HSE06 gives Li2ZnSiS4 (space group Pmn21) a computed band gap of 4.10 eV. In the lab, Li2ZnSiS4 (orthorhombic) shows a band gap of 3.9 eV.
SevenNet-l3i5 (machine-learned potential) gives Ta₂WVP₄ (space group P6̄m2, hexagonal) a lowest optical phonon frequency at Γ (imaginary shown as negative) of 85.24 cm⁻¹.
r²SCAN+rVV10 gives hafnium monosulfide (space group I4₁md, tetragonal) a volume per atom of 17.0 Å³/atom.
r2SCAN gives iron monoaluminide (space group Imma, orthorhombic) (+1% biaxial strain in the (001) plane) a unit cell dimension a of 3.165 Å, a b of 4.052 Å, a lattice constant c of 8.048 Å, a theoretical density of 5.330 g/cc, an average nearest-neighbor distance ⟨dNN⟩ of 2.487 Å and a shortest Fe–neighbor distance in the first coordination shell of 2.402 Å. Measurements on unstrained FeAl (Pm-3m) find a density of 5.56 g/cm³.
r2SCAN predicts that Ca₂ZrSnN₄ (space group P2/m, monoclinic) (at 4 GPa) has a volume per atom of 12.9 Å³/atom.
PBEsol predicts that InSiCN (space group P3m1, trigonal) has a conduction-band effective mass of 0.22 m₀.
HSE06 predicts that MgInSc₂Ni (space group Cmcm, orthorhombic) (remark: doubtful: the cell and its end members may not have kept one structure) has a Mg₂Sc₂Ni–In₂Sc₂Ni mixing energy (I4/mmm endmembers as reference) of -89.92 meV/atom.
PBEsol predicts that Ag₂Bi₂O₂SSe (space group P4mm, tetragonal) (remark: doubtful: it includes the strain energy of another functional's geometry) has a formation energy of -0.66 eV atom⁻¹.